Re2Sn2S7Se (P3m1) / r2SCAN+rVV10 / bulk modulus B 33 GPa
Ir6LiAl5 (Cmmm) / PET-MAD-S 1.6 (machine-learned potential) / bulk modulus B 212 GPa
Ru$_3$Sn$_4$ (R$\bar{3}$m, No. 166) / GGA-PBEsol / bulk modulus B 153 GPa
C7H4BrNS (#4) / rVV10 / bulk modulus B 13 GPa
HgInGa$_4$S$_8$ (P$\bar{4}$2m, No. 111) / PET-MAD-S 1.6 (machine-learned potential) (remark: doubtful: it relaxed to a cell whose proportions differ from the given one's by over 8%) / bulk modulus B 44 GPa
MnPd$_2$Pt$_9$ (P4/mmm, No. 123), with the lattice vectors of MnCo$_2$Pt$_9$ / r²SCAN / bulk modulus B 283 GPa
Sc2RuPd (Fm-3m) / PET-MAD-S 1.6 (machine-learned potential) / bulk modulus B 120 GPa
Zr$_3$Pd$_4$Si$_4$ (Immm, No. 71) / MACE-MPA-0 (machine-learned potential) / bulk modulus B 162 GPa
W$_2$NbS$_5$Te (P3m1, No. 156) / HSE06+D3(BJ) / bulk modulus B 74 GPa
Hg$_2$BeSeTe$_2$ (P3m1, No. 156) / GGA-PBEsol (remark: doubtful: the cell is unstable against strain in DFT) / bulk modulus B 46 GPa
Ir$_3$Rh$_5$ (P4/mmm, No. 123) / SevenNet-l3i5 (machine-learned potential) / bulk modulus B 288 GPa
Mn$_2$V$_3$AlS$_8$ (R$\bar{3}$m, No. 166) / PET-OMat-S (machine-learned potential) / bulk modulus B 77 GPa
CoCu6 (R-3m) / MACE-MPA-0 (machine-learned potential) / bulk modulus B 136 GPa
PbTa$_2$O$_6$ (P4/mmm, No. 123) / MACE-MPA-0 (machine-learned potential) / bulk modulus B 194 GPa
MgZnGe (P6$_3$/mmc, No. 194) / GGA-PBEsol / bulk modulus B 51 GPa
Li4RhO4 (I4/m) / r²SCAN / bulk modulus B 69 GPa
HfV$_2$N$_3$ (P2$_1$/m, No. 11), with the lattice vectors of HfTi$_2$N$_3$ / GGA-PBEsol / bulk modulus B 220 GPa
Sc$_3$InO (Pm$\bar{3}$m, No. 221) / GGA-PBEsol / bulk modulus B 108 GPa
Hf$_2$InTe$_4$ (P2/m, No. 10) / HSE / bulk modulus B 26 GPa
Li$_4$FeP$_2$ (Immm, No. 71) / MACE-MPA-0 (machine-learned potential) / bulk modulus B 16 GPa
Ca$_3$SeO$_6$ (R$\bar{3}$, No. 148) / WC / bulk modulus B 113 GPa
Be2Cd3S4Te (R3m) / PET-OMat-S (machine-learned potential) / bulk modulus B 56 GPa
Tl2MnSiSe4 (I-42m) / GGA-PBEsol / bulk modulus B 32 GPa
BaSnCuSe$_3$ (P2$_1$/m, No. 11) / MACE-MPA-0 (machine-learned potential) / bulk modulus B 32 GPa
In$_3$PAsSb (Pm, No. 6) / GGA-PBEsol / bulk modulus B 53 GPa
BeSnPSb (Cc, No. 9) / PET-OMAD-S (machine-learned potential) / bulk modulus B 60 GPa
Mo$_3$GaC$_2$ (P6$_3$/mmc, No. 194) / PET-OMAD-S (machine-learned potential) / bulk modulus B 213 GPa
Ti$_2$Co$_2$SiGe (Pm, No. 6), Pm-type order, 58% pairs of dissimilar atoms / PET-OMat-S (machine-learned potential) / bulk modulus B 167 GPa
MgZnSe$_2$ (I$\bar{4}$2d, No. 122) / MACE-MPA-0 (machine-learned potential) / bulk modulus B 50 GPa
YbAu$_2$ (P6/mmm, No. 191) / r²SCAN / bulk modulus B 78 GPa
MnFe$_7$ (Fm$\bar{3}$m, No. 225) / SevenNet-l3i5 (machine-learned potential) / bulk modulus B 113 GPa
K2TeO2F4 (I4/m) / SevenNet-l3i5 (machine-learned potential) / bulk modulus B 13 GPa